Task: estimate the r2SCAN+rVV10 result for CsCrP2Se7 [C2].
Answer: pressure coefficient of the band gap dE_g/dP -25.6 meV/GPa, theoretical hydrostatic deformation potential of the gap (dE_g/dlnV) 0.43 eV, theoretical direct band gap deformation potential ∂Eg,dir/∂ln V 0.43 eV, logarithmic derivative of the magnetic moment with respect to volume 0.08 and bulk modulus −V(∂P/∂V) 17.0 GPa

Q: What does r²SCAN give for Sr3CaMn2O5S2 [I-4m2]?
A: The pressure coefficient of the band gap dE_g/dP is 10.1 meV/GPa, the theoretical hydrostatic deformation potential of the gap (dE_g/dlnV) is -0.93 eV, the theoretical direct band gap deformation potential ∂Eg,dir/∂ln V is -0.50 eV, the logarithmic derivative of the magnetic moment with respect to volume is 0.21 and the bulk modulus −V(∂P/∂V) is 92.2 GPa.

Task: estimate the r²SCAN result for YWB4 [Pbam].
Answer: pressure coefficient of the band gap dE_g/dP -5.8 meV/GPa, theoretical hydrostatic deformation potential of the gap (dE_g/dlnV) 1.33 eV, theoretical direct band gap deformation potential ∂Eg,dir/∂ln V 0.69 eV and bulk modulus −V(∂P/∂V) 228 GPa

Q: What does r²SCAN give for PdPtF6 [P21/c]?
A: The pressure coefficient of the band gap dE_g/dP is -1.5 meV/GPa, the theoretical hydrostatic deformation potential of the gap (dE_g/dlnV) is 0.06 eV, the theoretical direct band gap deformation potential ∂Eg,dir/∂ln V is -2.44 eV, the logarithmic derivative of the magnetic moment with respect to volume is 0.00 and the bulk modulus −V(∂P/∂V) is 38.4 GPa.

Q: What does r²SCAN give for monoclinic SrAg2SiSe2S2 [C2]?
A: The pressure coefficient of the band gap dE_g/dP is -33.9 meV/GPa, the theoretical hydrostatic deformation potential of the gap (dE_g/dlnV) is 1.41 eV, the theoretical direct band gap deformation potential ∂Eg,dir/∂ln V is 2.02 eV and the bulk modulus −V(∂P/∂V) is 41.7 GPa.

Task: estimate the r²SCAN result for Ag2InGaO4 [P-3m1].
Answer: pressure coefficient of the band gap dE_g/dP 16.0 meV/GPa, theoretical hydrostatic deformation potential of the gap (dE_g/dlnV) -2.14 eV, theoretical direct band gap deformation potential ∂Eg,dir/∂ln V -3.56 eV and bulk modulus −V(∂P/∂V) 134 GPa

Q: What does r2SCAN+rVV10 give for monoclinic InSiTe3 [C2/m]?
A: The pressure coefficient of the band gap dE_g/dP is -85.2 meV/GPa, the theoretical hydrostatic deformation potential of the gap (dE_g/dlnV) is 1.91 eV, the theoretical direct band gap deformation potential ∂Eg,dir/∂ln V is 1.47 eV and the bulk modulus −V(∂P/∂V) is 22.4 GPa.

Task: estimate the r²SCAN result for triclinic AgScCr2O8·2H2O [P-1].
Answer: pressure coefficient of the band gap dE_g/dP -77.7 meV/GPa, theoretical hydrostatic deformation potential of the gap (dE_g/dlnV) 3.61 eV, theoretical direct band gap deformation potential ∂Eg,dir/∂ln V 3.90 eV and bulk modulus −V(∂P/∂V) 46.5 GPa

Q: What does r2SCAN+rVV10 give for BiSbTe2S [R3m]?
A: The pressure coefficient of the band gap dE_g/dP is -129 meV/GPa, the theoretical hydrostatic deformation potential of the gap (dE_g/dlnV) is 3.66 eV, the theoretical direct band gap deformation potential ∂Eg,dir/∂ln V is 3.66 eV and the bulk modulus −V(∂P/∂V) is 28.3 GPa.

Task: estimate the r2SCAN+rVV10 result for 2H-LaBr2 [P63/mmc].
Answer: pressure coefficient of the band gap dE_g/dP -41.1 meV/GPa, theoretical hydrostatic deformation potential of the gap (dE_g/dlnV) 0.80 eV, theoretical direct band gap deformation potential ∂Eg,dir/∂ln V 0.16 eV, logarithmic derivative of the magnetic moment with respect to volume 0.02 and bulk modulus −V(∂P/∂V) 19.5 GPa

Q: What does r2SCAN+rVV10 give for B1 CsCl?
A: The pressure coefficient of the band gap dE_g/dP is 137 meV/GPa, the theoretical hydrostatic deformation potential of the gap (dE_g/dlnV) is -2.22 eV, the theoretical direct band gap deformation potential ∂Eg,dir/∂ln V is -3.26 eV and the bulk modulus −V(∂P/∂V) is 16.2 GPa.
Experimentally, CsCl (CsCl structure, Pm-3m) has a bulk modulus of 17.3 GPa (300 K).

Q: What does r²SCAN give for BaSc2O4 [C2/c]?
A: The pressure coefficient of the band gap dE_g/dP is -0.4 meV/GPa, the theoretical hydrostatic deformation potential of the gap (dE_g/dlnV) is 0.05 eV and the bulk modulus −V(∂P/∂V) is 128 GPa.